Simulation summary

| compound | symmetry | system | functional | result |
|---|---|---|---|---|
| Cu4MnSn | F-43m | (111)-oriented surface, Sn-terminated, with Cu beneath and, on the other side, terminated by 3 Cu, with Mn beneath | r2SCAN | mean specific surface energy 1.40 J m⁻²; mean tensile surface stress τ (in-plane average) 2.1 N/m |
| AsIn2Sb | P-4m2 | (001)-oriented surface, terminated by a half-occupied layer of In, with As beneath and, on the other side, terminated by a half-occupied layer of In, with Sb beneath | r²SCAN+rVV10 | mean specific surface energy 0.74 J m⁻²; mean tensile surface stress τ (in-plane average) 0.4 N/m |
| Sn5O6 | P21/c | (100) surface, ending in Sn over O, O, Sn and O and, on the other side, ending in Sn over O and O | r²SCAN+rVV10 | mean specific surface energy 0.22 J m⁻²; cleavage energy 27.0 meV Å⁻²; mean tensile surface stress τ (in-plane average) -0.1 N/m |
| CuInS4Ti | Imma | (011)-oriented surface, In-terminated, with Cu beneath and, on the other side, Cu-terminated, with 4 S beneath | r2SCAN | mean specific surface energy 0.55 J m⁻²; mean tensile surface stress τ (in-plane average) 0.3 N/m |
| Ru3W | Pmm2 | (010)-oriented surface, WRu-terminated, with 2 Ru beneath and, on the other side, terminated by 2 Ru, with WRu beneath | r2SCAN | mean specific surface energy 2.65 J m⁻²; mean tensile surface stress τ (in-plane average) 3.0 N/m |
| IrSi3Sr2 | Fmmm | (001)-oriented surface, terminated by 2 Sr, with 2 Si beneath and, on the other side, terminated by 2 Si, with IrSi beneath | r2SCAN | mean specific surface energy 1.21 J m⁻²; mean tensile surface stress τ (in-plane average) -0.4 N/m |
| AgBa2Pd4Sb3 | P-4m2 | (100)-oriented surface, BaPd2Sb2-terminated, with BaPd2AgSb beneath and, on the other side, BaPd2AgSb-terminated, with BaPd2Sb2 beneath | r2SCAN | mean specific surface energy 0.79 J m⁻²; mean tensile surface stress τ (in-plane average) 0.9 N/m |
| C10H14N2O8P2Zn2 | P2_1/c | (10-1)-oriented surface, terminated by a half-occupied layer of H, with HO (out of HO2), HP, CH, CO2, H, ZnN, C, C, C, C, C, C, ZnN, H, CO2, CH, H, HP, HO2 and 2 H beneath and, on the other side, H-terminated, with O (out of HO2), 2 H, a half-occupied layer of H and HO2 beneath | r²SCAN+rVV10 | mean specific surface energy 0.18 J m⁻²; cleavage energy 22.4 meV Å⁻²; energy of occupied surface states above the valence band maximum 0.42 eV; lowest empty surface level below the bottom of the conduction band 0.13 eV; mean tensile surface stress τ (in-plane average) 0.2 N/m |
| Sm3Tl5 | Cmcm | (001) surface, ending in SmTl3 over Tl and, on the other side, ending in Tl over 2 Sm | r2SCAN | mean specific surface energy 0.87 J m⁻²; mean tensile surface stress τ (in-plane average) 1.3 N/m |
| MnTa5 | P4/mmm | (001)-oriented surface, Ta-terminated, with Mn beneath and, on the other side, Ta-terminated, with Ta and Ta beneath | r2SCAN | mean specific surface energy 3.01 J m⁻²; mean tensile surface stress τ (in-plane average) 2.9 N/m |
| BiPd2Y | Fm-3m | (100)-oriented surface, terminated by 2 Pd, with YBi beneath and, on the other side, YBi-terminated, with 2 Pd beneath | r2SCAN | mean specific surface energy 1.04 J m⁻²; mean tensile surface stress τ (in-plane average) 0.6 N/m |
| HoInPd | P-62m | (11-20)-oriented surface, terminated by 2 In, with 3 Pd beneath and, on the other side, In-terminated, with 2 Ho beneath | r2SCAN | mean specific surface energy 1.32 J m⁻²; mean tensile surface stress τ (in-plane average) 1.0 N/m |
| BaSr3O4 | Pm-3m | (210) surface, ending in BaO (out of BaSrO2) over Sr2O2 and, on the other side, ending in SrO (out of BaSrO2) over Sr2O2 | r2SCAN | mean specific surface energy 0.83 J m⁻²; energy of occupied surface states above the valence band maximum 0.13 eV; lowest empty surface level below the bottom of the conduction band 0.82 eV; mean tensile surface stress τ (in-plane average) 0.9 N/m |
| LaO12Y7 | I2_12_12_1 | (011)-oriented surface, YO3-terminated, with 2 Y beneath and, on the other side, O-terminated, with LaO beneath | r2SCAN | mean specific surface energy 1.24 J m⁻²; energy of occupied surface states above the valence band maximum 0.19 eV; lowest empty surface level below the bottom of the conduction band 0.57 eV; mean tensile surface stress τ (in-plane average) 0.4 N/m |
| CsCl-type iron monosilicide | - | (111)-oriented surface, Si-terminated, with Fe beneath and, on the other side, Fe-terminated, with Si beneath | r2SCAN | mean specific surface energy 2.51 J m⁻²; mean tensile surface stress τ (in-plane average) 3.5 N/m |
| C15 HfNi2 | Fd-3m | (110)-oriented surface, HfNi-terminated, with Ni beneath and, on the other side, Ni-terminated, with HfNi beneath | r2SCAN | mean specific surface energy 2.39 J m⁻²; mean tensile surface stress τ (in-plane average) 0.7 N/m |